Computed values

[PBEsol] SrTiPt2Sn (I-4m2): lowest ω_opt(Γ) (< 0 if imaginary) = 79.15 cm^-1
[r²SCAN] cesium strontium chloride (CsSrCl3) (P4/mbm, tetragonal): lowest ω_opt(Γ) (< 0 if imaginary) = 10.85 cm^-1, mean high-frequency relative permittivity = 2.484, directionally averaged long-wavelength refractive index = 1.576, linear birefringence (e-ray index minus o-ray index) = 0.012
[PET-OMat-S (machine-learned potential)] YGaH6 (R-3m): lowest ω_opt(Γ) (< 0 if imaginary) = -53.17 cm^-1
[r²SCAN] In4GaP4Bi (Imm2, orthorhombic): lowest ω_opt(Γ) (< 0 if imaginary) = 22.58 cm^-1
[r²SCAN] MgZn3Se4 (P-4m2): lowest ω_opt(Γ) (< 0 if imaginary) = 56.51 cm^-1, mean high-frequency relative permittivity = 5.772, directionally averaged long-wavelength refractive index = 2.402
[rVV10] AlSeCl7 (P1, triclinic): lowest ω_opt(Γ) (< 0 if imaginary) = 39.76 cm^-1
[PBEsol] copper bismuth oxide CuBiO4 (I-4, tetragonal): lowest ω_opt(Γ) (< 0 if imaginary) = 137.8 cm^-1
[HSE06] AuSn2 intermetallic (R-3m, rhombohedral) (remark: doubtful): lowest ω_opt(Γ) (< 0 if imaginary) = 102.0 cm^-1
[PBEsol] Ta3Cr2 (I4/mmm), on the lattice of Ta3Mo2: lowest ω_opt(Γ) (< 0 if imaginary) = 44.94 cm^-1
[PBEsol] ordered Si0.5Sn0.5 (P63mc, hexagonal), -2% equibiaxial strain in (0001): lowest ω_opt(Γ) (< 0 if imaginary) = 28.14 cm^-1
[r²SCAN] hafnium sulfide Hf5S (C2/m, monoclinic): lowest ω_opt(Γ) (< 0 if imaginary) = -140.6 cm^-1
[r²SCAN] Ga5AlP2As4 (R3, rhombohedral), ε_[1-100] = +1.2%, uniaxial: lowest ω_opt(Γ) (< 0 if imaginary) = 68.33 cm^-1